{"compound": "ScRh3B", "space_group": "Pm", "method": "r²SCAN", "remark": "the magnetic order is undecided", "maximum local moment m_max [μB]": 0.19, "saturation magnetisation μ_0M_s [T]": 0.03, "magnitude of the spin polarization at the Fermi level [%]": 4}
{"compound": "KAl2(BO3)2F", "space_group": "R32", "method": "HSE06", "calculated E_g [eV]": 6.4}